formula  symmetry  theory  calculated band gap [eV]
Pd(BF4)F  C2/c  DFT-HSE06  3.15